DFT results

With VASP (PBEsol with hybrid band edges), we obtain for SnS:Na ([Na] = 10^17.5 cm⁻³, growth temperature 350 °C, anion share 1) (remark: an upper limit) a decimal logarithm of the compensation charge density in cm⁻³ of 12.